DFT results

At the PBE+U level, BaMgZrTiO6 in F-43m shows an electron band mass of 0.34 m0.
According to DFT-PBEsol, AuGaZr2O6 in Pmm2 has an electron band mass of 0.50 m0.
At the DFT-PBE level, Pb3STe2 in I4/mmm (-1.6% biaxial strain in the (001) plane) (remark: doubtful: the gap is so narrow that the bands may be inverted) shows an electron band mass of 0.16 m0.
According to DFT-PBE, Pb2HfZrO6 in Fm-3m has an electron band mass of 0.28 m0.